Ca on Al's site next to interstitial H in alpha-Al2O3 (R-3c) (charge +1, spin 1/2, about C1 symmetry, nucleus: O with 3 Al at 1.85 to 1.94 Å, 1 Ca at 2.08 Å and 1 O at 2.10 Å, 2.1 Å from the atom with the most spin) was studied in DD-PBE0 on HSE06 geometries, where its ¹⁷O Fermi contact term equals -86.6 MHz, its ¹⁷O anisotropic HFCC A$_{aniso}$ (A∥ = A$_{iso}$ + 2A_aniso) equals -63.6 MHz, its C$_Q$(¹⁷O) equals -5.63 MHz and its spin-up minus spin-down electron count in the atom's Voronoi cell equals 0.373 electrons.

Within HSE06, the vacancy-C pair (VO–CO) in hafnia (HfO$_2$) (Pca2$_1$) (charge +3, spin 1/2, on the O site with 3 Hf at a mean 2.10 Å and the O site with 4 Hf at a mean 2.18 Å, about C1 symmetry, nucleus: O with 4 Hf at 2.12 to 2.32 Å, 2.77 Å from the atom with the most spin) (remark: the electron may be partly the host's own) is found to have a ¹⁷O Fermi contact term of -14.3 MHz, a ¹⁷O anisotropic HFCC A$_{aniso}$ (A∥ = A$_{iso}$ + 2A_aniso) of -4.86 MHz, a C$_Q$(¹⁷O) of 0.89 MHz, an asymmetry of the EFG tensor of 0.26, a spin-up minus spin-down electron count in the atom's Voronoi cell of 0.035 electrons and a s-orbital spin population in the atom's PAW sphere of 0.002 electrons.

A Pd-for-Zr substitution (PdZr) in monoclinic zirconium dioxide (P2$_1$/c) (charge +1, spin 1/2, about C1 symmetry, nucleus: O with 3 Zr at 2.03 to 2.18 Å, 2.99 Å from the atom with the most spin) was studied in r2SCAN on HSE06 geometries (remark: a lower, rearranged state exists; in a test radical the isotropic part was over 25% off the all-electron value), where its ¹⁷O Fermi contact term equals -5.19 MHz and its ¹⁷O anisotropic HFCC A$_{aniso}$ (A∥ = A$_{iso}$ + 2A_aniso) equals -5.56 MHz.